DFT-PBEsol run on MgCd3S3Se (Pmm2) finished: energy relative to the Pmmm order = -3.736 meV/atom
DFT (r2SCAN) run on orthorhombic Zn₃SSeTe (Imm2), -3% uniaxial strain along [010] finished: calculated band gap = 1.4 eV